Simulation summary

compound, symmetry, case, method, remark, electron effective mass [electron masses]
half-Heusler TiPtGe, "F-43m, no. 216", "under uniaxial strain of +1.5% in the [110] direction, other dimensions fixed", TASK, doubtful, 0.60
monoclinic Al2Ti2O7, "C2/c, no. 15", pressurized to 3 GPa, TPSS, -, 2.41
rhombohedral K5H4Br, "R-3m, no. 166", -, TPSS, doubtful, 0.64
triclinic ZnBiAsO5, "P-1, no. 2", -, PBEsol, -, 1.03
monoclinic PbHgS2, "P2_1/m, no. 11", -, HSE06, -, 0.19
MgCdSe2, P-4m2, on the lattice of MgCdS2, GLLB-SC, -, 0.19
monoclinic Ag2CO3, -, uniaxial strain ε = -1.5% along [100], r2SCAN, -, 0.72
rhombohedral SrB2PtO6, "R-3, no. 148", biaxially strained by -3.6% in the (0001) plane, LDA, -, 2.28
monoclinic KAg2AuS2, "C2/c, no. 15", -, r2SCAN, -, 0.41
tetragonal BiTaO4, "I4_1/amd, no. 141", -, PBEsol, -, 0.49
rhombohedral COS, "R3m, no. 160", biaxially strained by +2% in the (10-10) plane, LDA, -, 1.32
Ba3Ti2O7, Imm2, -2% biaxial strain in the (010) plane, rSCAN, -, 0.66